Simulation summary

LaTiO3 (C2/m), (001) surface, 17.5 Å film
functional: r²SCAN
conduction band minimum below the vacuum level: 2.56 eV

kermesite (Sb2OS2) (P-1), sheet, 1 layer
functional: rev-vdW-DF2
conduction band minimum below the vacuum level: 3.71 eV

(001) KLiO surface (Cmce), 12.8 Å film
functional: r2SCAN+D3(BJ)-ATM
conduction band minimum below the vacuum level: 1.76 eV

Tl2HSBr, (100) film, about 12 Å thick (on the ordered crystal's own axes)
functional: HSEsol
conduction band minimum below the vacuum level: 2.82 eV

Ca4PbTe5 (I4/mmm), (100) surface, 4.5 Å film
functional: r²SCAN
conduction band minimum below the vacuum level: 2.95 eV

(100) ordered PbS0.25Te0.75 surface (C2/m), 7.3 Å film
functional: GGA-PBEsol
conduction band minimum below the vacuum level: 4.98 eV

Li2PbO3 (C2/c), (010) surface, 13.9 Å film
functional: HSE
conduction band minimum below the vacuum level: 3.72 eV

ordered PdSe0.5S1.5 (Pc), sheet, 1 layer
functional: HISS
conduction band minimum below the vacuum level: 4.15 eV

ordered Hf0.75Ti0.25Se2 (R-3m), sheet, 1 layer
functional: HSEsol
conduction band minimum below the vacuum level: 5.13 eV

(110) KAuC2 surface (P4/mmm), 6.0 Å film
functional: TPSS
conduction band minimum below the vacuum level: 2.41 eV

Pt3TiTeSe7 (Cm), sheet, 2 layers
functional: HSE06+D3(BJ)
remark: doubtful
conduction band minimum below the vacuum level: 5.13 eV

GeSb2Se4 (R3m), sheet, 1 layer
functional: rev-vdW-DF2
remark: doubtful
conduction band minimum below the vacuum level: 5.76 eV

(010) CuBSSe surface (Cc), 10.8 Å film
functional: r²SCAN
conduction band minimum below the vacuum level: 3.91 eV

ZrSnSe4 (P2/c), sheet, 2 layers
functional: r²SCAN
conduction band minimum below the vacuum level: 5.57 eV

(100) orthorhombic LuFeO3 surface, 11.0 Å film
functional: HSE12s
conduction band minimum below the vacuum level: 3.20 eV

W3Mo2S6Se4 (Cm), sheet, 1 layer
functional: r2SCAN+rVV10
conduction band minimum below the vacuum level: 3.98 eV

(010) Mg2TaN3 surface (C2/m), 9.2 Å film
functional: r²SCAN
conduction band minimum below the vacuum level: 3.81 eV

Pb4S2SeTe (C2/m), (100) surface, 21.1 Å film
functional: GGA-PBEsol
conduction band minimum below the vacuum level: 4.62 eV

TlNiO3 (Pnma), (100) surface, 8.0 Å film
functional: HSE
remark: doubtful
conduction band minimum below the vacuum level: 6.34 eV

(001) KHg2AlS4 surface (I222), 12.7 Å film
functional: GGA-PBEsol
conduction band minimum below the vacuum level: 4.24 eV

KCl3 (potassium trichloride) (P-1), (001) face, 15.2 Å film
functional: HSEsol
conduction band minimum below the vacuum level: 4.17 eV

Rb2PdH2 (I4/mmm), (001) surface, 19.0 Å film
functional: HISS
conduction band minimum below the vacuum level: 0.48 eV

(100) BaGaAlTe4 surface (P4/nbm), 4.2 Å film
functional: BEEF-vdW
conduction band minimum below the vacuum level: 3.72 eV

PdSe6I2 (P-1), sheet, 2 layers
functional: DFT-LDA
conduction band minimum below the vacuum level: 4.68 eV

(110) CsPdBr3 surface (C2/c), 19.0 Å film
functional: N12
conduction band minimum below the vacuum level: 3.95 eV

LiI (Fm-3m), (110) surface, 10.5 Å film
functional: r2SCAN+rVV10
conduction band minimum below the vacuum level: 1.84 eV
experiment: LiI (Fm-3m): electron affinity 1.4 eV

(010) ordered InP0.5As0.5 surface (Pmc21), 21.9 Å film
functional: optB86b-vdW
conduction band minimum below the vacuum level: 4.60 eV

Sb2S3 (diantimony trisulfide) (P21/m), sheet, 1 layer
functional: r2SCAN+rVV10
conduction band minimum below the vacuum level: 3.94 eV

Fe2P2O7 (iron(II) diphosphate) (C2/m), (010) face, 8.0 Å film
functional: r²SCAN
conduction band minimum below the vacuum level: 3.57 eV

wolframite-type GaTaO4 (P2/c), (010) surface, 11.2 Å film
functional: HSE
conduction band minimum below the vacuum level: 3.75 eV

HfZrTi2S8, Sn_Ti defect in a sheet, 1 in 6
functional: HISS
conduction band minimum below the vacuum level: 5.53 eV

AgP2BiSe6 (R-3), sheet, 1 layer
functional: r2SCAN+D3(BJ)
remark: doubtful
conduction band minimum below the vacuum level: 3.97 eV